Computed values

Crystal; Space group; Case; Method; Remark; Result
Ti₆SeO₅; P6̄2m; -1% biaxial strain in the (10-10) plane; DFT (r2SCAN); -; "strain energy 3.026 meV per atom; ⟨σ_∥⟩ (tension positive) -4.593 GPa"
Sr₂AuP; Fm3̄m; -; PET-OMAD-S (machine-learned potential); without LO-TO splitting; top zone-centre optical mode 157 cm-1